Computed values

r²SCAN run on Y2Au3Al5 (Cmc21) finished: r2SCAN square-wire resistivity ρ (w = 8 nm, T = 300 K) = 24.4 uOhm cm